SnAu3P7 (P21/m) by r²SCAN+rVV10 -> computed gap between filled and empty levels 0.108 eV
Sb2SeTe2 (Pnma), neutral antisite Sb on the Se sublattice (Sb_Se), supercell size: 40 atoms by DFT (LDA) (remark: doubtful: the moment doesn't fit the electron count, so bands are partly filled on this k-mesh) -> computed gap between filled and empty levels 0.000 eV
VScP2O8 (C2/m) by PBEsol0 -> computed gap between filled and empty levels 4.040 eV, largest spin moment on one atom 1.633 μB
Hg4CdS2Se3 (Imm2) by r²SCAN+rVV10 -> computed gap between filled and empty levels 0.000 eV